DFT results

Formula, Space group, Case, Theory, Density of electronic states g(E) within roughly 0.4 eV on either side of the Fermi level [states/eV per atom]
Zr3MoRh2, P4/mmm, "neutral Mo-on-Zr antisite (8-fold site), 24-atom cell", HSE06, 0.603
IrSn, P-3m1, "Be substituting for Sn, 1 in 18", HSEsol, 0.284